{"formula": "intergranular diffusion of rhenium along the Σ5(310)[001] symmetrical tilt boundary of bcc molybdenum", "xc": "r²SCAN", "remark": "this method missed its lab check", "segregation energy from the Mo lattice interior, most stable bulk site as reference (negative = stable segregation) [eV]": -0.16}